First-principles data

We ran CHGNet 0.3.0 (machine-learned potential) on Cu2In in No. 15 ((010) in-plane biaxial strain of +2.4%) and found that its average volume per atom is 15.6 Å³ per atom. When CdZnSeTe in No. 156 ((0001) in-plane biaxial strain of -4.5%) is calculated with DFT-HSE06, the ε_⊥ (normal to the (0001) plane) is 3.045 %.